Task: estimate the HSE06 on r2SCAN geometries result for an O atom (bonded to 2 Ga and 1 Zn at 1.83 to 1.94 Å) in non-crystalline Ga-Zn oxide of metal composition Ga:Zn = 1:1 (undefected host, quenched structure no. 5) (remark: such values missed their lab check; a learned potential made the glass).
Answer: ¹⁷O quadrupolar coupling constant C_Q 5.58 MHz

Q: What does HSE06 on r2SCAN geometries give for an O atom (bonded to 3 In at 2.01 to 2.16 Å) in a-InGaZnO (In:Ga:Zn = 2:3:1) (undefected host, quenched structure no. 8) (remark: such values missed their lab check; a learned potential made the glass)?
A: The ¹⁷O quadrupolar coupling constant C_Q is 4.71 MHz.

Task: estimate the r²SCAN result for an O atom (bonded to 2 In and 1 Ga at 1.79 to 2.43 Å) in amorphous In-Ga oxide (In:Ga = 2:1) (defect-free, quenched sample 3) (remark: such values missed their lab check; a learned potential made the glass).
Answer: ¹⁷O quadrupolar coupling constant C_Q 5.49 MHz and asymmetry parameter of the nuclear quadrupole interaction 0.41

Task: estimate the r²SCAN result for an O atom (bonded to 2 Ga and 1 Zn at 1.87 to 1.92 Å) in non-crystalline Ga-Zn oxide of metal composition Ga:Zn = 5:1 (undefected host, quenched structure no. 4) (remark: such values missed their lab check; a learned potential made the glass).
Answer: ¹⁷O quadrupolar coupling constant C_Q 5.33 MHz and asymmetry parameter of the nuclear quadrupole interaction 0.28

Q: What does r²SCAN give for an O atom (bonded to 1 Ga and 3 Zn; 3.20 Å from the defect) at an O vacancy (charge 0; the missing O was bonded to 1 Ga and 3 Zn; nearest metals Zn at 1.4 Å, Ga at 1.7 Å, Zn at 1.9 Å, Zn at 2.4 Å and Zn at 3.4 Å) in amorphous Ga-Zn oxide (Ga:Zn = 1:2) (remark: such values missed their lab check; a learned potential made the glass)?
A: The ¹⁷O quadrupolar coupling constant C_Q is -3.64 MHz and the asymmetry parameter of the nuclear quadrupole interaction is 0.55.

Q: What does LAK on r2SCAN geometries give for an O atom (neighbours Ga at 1.80 Å (which has 4 O), Ga at 1.86 Å (5 O), In at 2.33 Å (6 O); 2.6 Å from the defect) at an O vacancy (charge 0; the missing O was bonded to 3 Ga; nearest metals Ga at 1.6 Å, Ga at 2.0 Å, Ga at 2.1 Å, In at 3.3 Å and Ga at 3.4 Å) in amorphous In-Ga oxide (In:Ga = 1:2) (remark: such values missed their lab check; a learned potential made the glass; includes a lasting rearrangement of the glass)?
A: The ¹⁷O quadrupolar coupling constant C_Q is -6.53 MHz and the asymmetry parameter of the nuclear quadrupole interaction is 0.59.

Q: What does HSE06 on r2SCAN geometries give for an O atom (bonded to 1 In and 2 Zn; 2.88 Å from the defect) at an O vacancy (charge +2; the missing O was bonded to 2 In and 2 Zn; nearest metals Zn at 2.4 Å, In at 2.5 Å, Zn at 2.7 Å, In at 2.8 Å and Zn at 2.9 Å) in non-crystalline In-Zn oxide of metal composition In:Zn = 1:1 (remark: such values missed their lab check; a learned potential made the glass)?
A: The ¹⁷O quadrupolar coupling constant C_Q is 3.46 MHz.

Q: What does r²SCAN give for an O atom (bonded to 3 Ga at 1.83 to 1.87 Å) in non-crystalline Ga-Zn oxide of metal composition Ga:Zn = 2:1 (undefected host, quenched structure no. 5) (remark: such values missed their lab check; a learned potential made the glass)?
A: The ¹⁷O quadrupolar coupling constant C_Q is 4.40 MHz and the asymmetry parameter of the nuclear quadrupole interaction is 0.52.

Q: What does r²SCAN give for an O atom (bonded to 3 Ga at 1.86 to 1.96 Å) in a-InGaZnO (In:Ga:Zn = 1:4:1) (undefected host, quenched structure no. 3) (remark: such values missed their lab check; a learned potential made the glass)?
A: The ¹⁷O quadrupolar coupling constant C_Q is 4.48 MHz and the asymmetry parameter of the nuclear quadrupole interaction is 0.59.

Q: What does HSE06 on r2SCAN geometries give for an O atom (bonded to 3 Ga at 1.89 to 1.98 Å) in amorphous In-Ga oxide (In:Ga = 1:5) (defect-free, quenched sample 3) (remark: such values missed their lab check; a learned potential made the glass)?
A: The ¹⁷O quadrupolar coupling constant C_Q is 5.23 MHz.

Q: What does r²SCAN give for an O atom (bonded to 2 In and 2 Ga; 2.89 Å from the defect) at an O vacancy with one H 2.1 Å away (charge -1; as H on metal; the missing O was bonded to 3 Ga; the metals nearest to the vacant site are Ga at 1.7 Å, In at 1.7 Å, Ga at 2.7 Å, Ga at 3.3 Å and Ga at 3.4 Å) in non-crystalline In-Ga oxide of metal composition In:Ga = 1:1 (remark: such values missed their lab check; a learned potential made the glass; metals trap two of the electrons, and in HSE06 such forms are almost never as stable as charge +1; includes a lasting rearrangement of the glass)?
A: The ¹⁷O quadrupolar coupling constant C_Q is 3.12 MHz and the asymmetry parameter of the nuclear quadrupole interaction is 0.14.

Task: estimate the r²SCAN result for an O atom (neighbours Ga at 1.86 Å (which has 4 O), In at 2.03 Å (4 O), Zn at 2.07 Å (4 O); 2.88 Å from the defect) at an O vacancy (charge +2; the missing O was bonded to 4 In; nearest metals In at 2.2 Å, In at 2.5 Å, In at 2.6 Å, In at 2.7 Å and In at 3.1 Å) in a-InGaZnO (In:Ga:Zn = 3:1:1) (remark: such values missed their lab check; a learned potential made the glass).
Answer: ¹⁷O quadrupolar coupling constant C_Q 4.31 MHz and asymmetry parameter of the nuclear quadrupole interaction 0.78